With r2SCAN+rVV10, we obtain for the band of the Ge-B stretch of BH2 bonded to Ge and Si (mixed with the bend of SiH bonded to B and two Si; one mode per cell) at the reacting site after the step BH3(g) → BH2* + H* (at the two atoms of one dimer (bare Si and bare Ge)) on Si (001) (2×1 phase, H-capped elsewhere) (2.4 nm² cell) (remark: not checked against measurements; this method's intensities are noisy on Si and Ge, and weak ones by twofold or more; the product may have lower forms) an infrared intensity (per cell, field normal to the surface) of 0.9 km/mol.

Calculations on the band of the wag of CH2 bonded to C and N (2 modes per cell) at the reacting site after the step Hf(NEtMe)4 → Hf(NEtMe)3* + NEtMe* on pristine β-Si3N4(0001) (1.5 nm² cell) with DFT-PBEsol (remark: not checked against measurements; the product may have lower forms) yield an infrared intensity (per cell, field normal to the surface) of 8.0 km/mol.

Calculations on the band of the O-H stretch of OH bonded to Si (one mode per cell) at the reacting site after the step O-H* + Mo(NtBu)2(NMe2)2 → O-Mo(NtBu)2(NMe2)* + HNMe2 on α-cristobalite SiO2(101) surface with 4.9 single silanol groups per nm² (1.6 nm² cell) with rev-vdW-DF2 (remark: not checked against measurements; the product may have lower forms) yield an infrared intensity (per cell, field normal to the surface) of 2.8 km/mol.

With DFT-PBEsol, we obtain for the band of the O-H stretch of hydrogen-bonded OH bonded to two Hf (the higher in wavenumber of 2 such; one mode per cell) at the reacting site after the step O-H* + HfCl4 → O-HfCl3* + HCl on hydroxyl-covered monoclinic HfO2(001) with 7.6 bridged OH groups per nm² (1.1 nm² cell) (remark: not checked against measurements; the product may have lower forms) an infrared intensity (per cell, field normal to the surface) of 2.8 km/mol.

Calculations on the band of the antisymmetric Mo-N stretch of NH2 bonded to two Mo (one mode per cell) at the reacting site after the step NH3 → NH2* + H* (NH3 dissociates at a bond to H) on clean (110) surface of molybdenum (1.1 nm² cell) with r2SCAN+rVV10 (remark: not checked against measurements; the product may have lower forms) yield an infrared intensity (per cell, field normal to the surface) of 0.0 km/mol.

Calculations on the band of the O-H stretch of weakly hydrogen-bonded OH bonded to two Al and Mo (one mode per cell) at the reacting site after the step O-H* + O-MoF5* → (O)2MoF4* + HF (earlier: MoF6 binds at O-H and loses F as HF) on hydroxylated α-Al2O3(0001), with 15.3 bridging OH per nm² (1.4 nm² cell) with DFT-PBEsol (remark: not checked against measurements; the product may have lower forms; rough, from few k-points) yield an infrared intensity (per cell, summed over both in-plane directions) of 420 km/mol.

Calculations on the band of the bend of GeH bonded to three Ge (2 modes per cell) at the reacting site before the step SiH2Cl2(g) → SiHCl2* + H* (at two bonded surface atoms (bare Ge and bare Ge)) on otherwise H-terminated Ge(110) (1.4 nm² cell) with DFT-PBEsol (remark: not checked against measurements) yield an infrared intensity (per cell, field normal to the surface) of 1.2 km/mol.